Calculated properties

monoclinic hafnium oxide (space group P2₁/c, monoclinic), arsenic substituting for oxygen (As_O), charge +1, on the O site with 3 Hf at 2.04 to 2.14 Å, atom: As with 2 O at 1.98 to 2.49 Å and 3 Hf at 2.50 to 2.61 Å, part of the defect by r2SCAN ΔSCF (remark: such values missed their lab check) → As 3d BE shift referenced to the arsenic-on-hafnium defect with charge +1 -4.16 eV, initial-state contribution to the As 3d core-level shift relative to substitutional As on the Hf site in charge state +1 -4.17 eV, core-hole screening contribution to the As 3d binding-energy shift with respect to substitutional As_Hf with charge +1 0.01 eV
amorphous SiO₂ with 4.1 OH/nm², reaction O-H* + HfCp2Cl2 → O-Hf(C5H5)Cl2* + CpH (HfCp2Cl2 = dichlorobis(cyclopentadienyl)hafnium) at a full inhibitor layer of bis(dimethylamino)dimethylsilane (bound by SiMe2(NMe2)2 + H* → SiC4H12N* + C2H7N; 2.1 per nm²), less one molecule per cell,, simulation cell cross-section 1.45 nm² by r2SCAN+rVV10 (remark: one patch of a glass that a learned potential made; the reference layer relaxed to a lower form; the slab has a lower form) → H–C distance between the reacting atoms in the transition state 1.33 Å, Hf–O distance between the reacting atoms in the transition state 2.15 Å, O–H distance between the reacting atoms in the transition state 1.30 Å, reacting hafnium–carbon distance at the transition state, shortest of 5 2.52 Å, largest of 5 reacting Hf–C interatomic distances at the saddle point 3.59 Å
AlI₃ on Al-terminated Al₃Ta(110) by detailed balance with unit sticking on rev-vdW-DF2 (remark: this method missed its lab check on binding energies) → log10 of the desorption rate constant in s⁻¹ at 200 °C -10.4, log10 of the desorption rate constant in s⁻¹ at 300 °C -5.7, log10 of the desorption rate constant in s⁻¹ at 400 °C -2.4
h-BN-like Al₀.₆₇Sc₀.₃₃N with 18.8% Si and 6.25% compensating vacancies on the cation sublattice, constrained to be planar, fully relaxed Al₂₀Sc₁₆Si₉N₄₈ supercell, one special quasi-random structure by r2SCAN meta-GGA (remark: not checked against measurements) → cell parameter a 3.389 Å, lattice parameter c 4.328 Å
dissociative electron capture by gaseous BClBr₂ to give BClBr + Br⁻ by B2GP-PLYP-D3(BJ)//ωB97X-D3(BJ) (remark: not checked against measurements) → Eth (thermochemical, 0 K) 0.97 eV
H-terminated Si(100)-(2×1) (one H per dimer atom), S atom (bonded to 2 Si of the surface) of adsorbed atomic S, adsorption density 0.85 nm⁻² by PBEsol ΔSCF on r2SCAN+rVV10 geometries (remark: its lab check passed, but had no case like this; a bond of the surface opens) → S 2p3/2 binding energy (referenced to the vacuum level of the adsorbate-free surface, calibrated to one measured line) 166.60 eV
low-density amorphous structure of InGaZnO₄ at 4.75 grams per cubic centimetre, O atom (neighbours Ga at 1.87 Å (which has 4 O), In at 2.09 Å (5 O), In at 2.21 Å (5 O), In at 2.54 Å (4 O); 2.4 Å from the defect) at an O vacancy (charge 0; the missing O was bonded to 2 In and 1 Ga; nearest metals Ga at 1.9 Å, In at 1.9 Å, In at 2.4 Å, Zn at 3.3 Å and Zn at 3.4 Å) by HSE06 on r2SCAN geometries (remark: such values missed their lab check; a learned potential made the glass; the structure isn't a minimum in HSE06) → ¹⁷O quadrupolar coupling constant C_Q 3.85 MHz, asymmetry ηQ of the quadrupole coupling tensor 0.30
reaction Ru(EtCp)2* + O* → Ru(EtCp)* + cyclo[C(CH2CH3)(O)CHCHCHCH]* on Ru(10-15) by harmonic transition-state theory on optB88-vdW//rev-vdW-DF2 (remark: the same calculation in rev-vdW-DF2 missed its lab check on barriers; a much lower path may exist; only an estimate, as no saddle converged) → log10 of the forward rate coefficient in s⁻¹ per surface site at 200 °C, for unit coverages of the reactants -2.7, log10 of the forward rate coefficient in s⁻¹ per surface site at 300 °C, for unit coverages of the reactants -0.2, log10 of the forward rate coefficient in s⁻¹ per surface site at 400 °C, for unit coverages of the reactants 1.6, base-10 logarithm of the per-site reverse rate constant in s⁻¹ at 300 °C and unit coverages -6.8
amorphous InGaZnO_x (In/Ga/Zn molar ratio 3/1/2), O atom (bonded to 2 In and 2 Zn; 2.69 Å from the defect) at an O vacancy holding one H (charge -1; as H on metal; the missing O was bonded to 3 In and 1 Zn; nearest metals Zn at 1.7 Å, In at 2.1 Å, In at 2.4 Å, In at 2.5 Å and In at 3.5 Å) by LAK on r2SCAN geometries (remark: such values missed their lab check; a learned potential made the glass; it may ionize in a larger cell; metals trap two of the electrons, and in HSE06 such forms are almost never as stable as charge +1) → ¹⁷O quadrupolar coupling constant C_Q 4.08 MHz
isolated neutral Zr–La diatomic system, lowest state found, classical two-body scattering using the repulsive portion of V(R), COM collision energy by scalar-relativistic r2SCAN (remark: not checked against measurements) → diffusion cross section at 100 eV 5.51 Å², diffusion cross section at 300 eV 3.52 Å², diffusion cross section at 1000 eV 1.92 Å², diffusion cross section at 3000 eV 1.04 Å²
O-vacancy defect in an a-In-Ga-O film composition of In:Ga = 2:1 (atomic), structure 1, 180 atoms per cell by DD-PBE0 + transition-state theory with r2SCAN prefactors (remark: a learned potential made the glass; not checked against measurements) → activation energy of the defect diffusion coefficient, charge +2, 100–400 °C 1.25 eV, base-10 logarithm of the diffusivity prefactor D0 in cm²/s in the +2 charge state, 100–400 °C -0.7
B-tantalum pentoxide, aluminum interstitial defect (Alᵢ) by r2SCAN meta-GGA (remark: a lower state may be missing) → unpaired electron count at charge +3 0.0, unpaired electron count at charge +2 1
phosphosilicate glass with one P to eight Si (modelled as Si32P4O74), reaction P=O + H2O → P(OH)-OH of one molecule with one P=O bond, at one 1.45 Å bond picked for a low transition state and for a low product, with the attacked P bonded to 4 O, and the double bond's O to 1 P by r2SCAN on r2SCAN+rVV10 geometries (remark: barely checked against measurements; the glass is a bond-switching model; probably about 0.2 eV too low, to judge by coupled cluster on molecules) → transition-state energy relative to the gas-phase molecule and pristine glass 1.02 eV, ΔE‡ relative to the molecule's lowest minimum beside the bond 1.19 eV
product complex of the gas-phase silylation Ru(MeCp)2 + SiH4 → Ru(MeCp)(SiH3) + MeCpH, singlet; MeCpH: 1-methylcyclopentadiene by ωB97X-D3(BJ) → d(H–C) for the bond formed by the reaction 1.10 Å, MBO of the H–C bond that forms in the reaction 0.94
gas-phase reaction Si(nPr)(OMe)3 + NH3 → Si(NH2)(OMe)3 + C3H8 by PBE0-D3(BJ) → reaction enthalpy change, ΔH_rxn (298 K) -62.4 kJ mol⁻¹, reaction entropy ΔSr (298 K, 1 bar) 19 J/(mol K)
amorphous In2O3, O atom (bonded to 3 In; to 4 In without the defect; 3.55 Å from the defect) at interstitial H (charge -1; as H on metal; nearest metals In at 1.8 Å, In at 2.2 Å, In at 2.8 Å, In at 3.4 Å and In at 3.5 Å) by HSE06 on r2SCAN geometries (remark: such values missed their lab check; a learned potential made the glass; usually not the lowest form at this charge) → ¹⁷O quadrupolar coupling constant C_Q 3.50 MHz
Si-terminated TiSi(210) slab with C₂H₄ adsorbed (bulk axes b < c < a) by detailed balance with unit sticking on optB88-vdW//rev-vdW-DF2 (remark: the same calculation in rev-vdW-DF2 missed its lab check on binding energies) → log10 of the desorption rate constant in s⁻¹ at 200 °C 9.2, log10 of the desorption rate constant in s⁻¹ at 300 °C 10.5, log10 of the desorption rate constant in s⁻¹ at 400 °C 11.4
cation–anion co-doped tetragonal ZrO₂ (P42/nmc) with V on 12.5% of cation sites and N on 6.25% of anion sites, fully relaxed Zr₂₈V₄O₆₀N₄ supercell, one special quasi-random structure by DFT-LDA (remark: not checked against measurements; the tetragonal cell is distorted, and is tetragonal only on average) → short lattice constant of the pseudocubic cell 5.004 Å, intermediate pseudocubic lattice constant 5.017 Å, longest pseudocubic lattice constant 5.174 Å
FSG dielectric (SiOF) with [F] = 7 at.% (Si₃₆F₈O₆₈), reaction Si-F + H2O → Si-OH + HF of one molecule with one Si-F bond, evaluated at one typical 1.58 Å bond, with the attacked Si centre forming one Si–F bond (1.58 Å) and three Si–O bonds (1.60, 1.61, 1.61 Å), and the displaced F linked to 1 Si by r2SCAN+rVV10 (remark: this method missed its lab check on reaction energies; the glass is a bond-switching model) → ΔG_rxn (25 °C, gas-phase byproduct, each gas at 1 bar) 0.31 eV, ΔG_rxn (400 °C, gas-phase byproduct, each gas at 1 bar) 0.35 eV, ΔG_rxn (900 °C, gas-phase byproduct, each gas at 1 bar) 0.37 eV
(O₂)_i in a-InGaO (In:Ga = 1:2), at the edge of a void, where it stays an S = 1 O₂ molecule at net charge 0, neither O attached to a metal atom by HSE06 (relaxed in HSE06) (remark: a learned potential made the glass; not checked against measurements, and a related check on crystals missed; one site in one model; includes a lasting rearrangement of the glass) → E_CBM - E(0/2-) 1.05 eV, E_CBM - E(-/2-) 0.94 eV
Σ27 (552)[1-10] symmetric tilt grain boundary in bcc Ta by r2SCAN meta-GGA (remark: may depend on the cell's size) → radius of the largest sphere that contains no nucleus 2.22 Å
aqueous [AuI₂]⁻ ion, linear, S = 0 by ωB97M-V/SMD//B3LYP-D4 with no outer waters → Au-I bond order (Wiberg) 0.47
zinc-blende InP (space group F-43m) by HSE06 hybrid DFT → onsite force constant Φii of the indium atom along any direction 9.4 eV/Å²
α-Al2O3 (space group R-3c), C on O's site, charge +1, spin 1/2, about C1 symmetry, nucleus: Al with 5 O at 1.85 to 2.00 Å and 1 C at 2.06 Å, 2.06 Å from the atom with the most spin by HSE06 hybrid DFT (remark: this charge is never the stable one; the isotropic part lacks core polarization) → a_iso(²⁷Al) 47.5 MHz, ²⁷Al anisotropic hyperfine constant b (A∥ = a + 2b) 7.52 MHz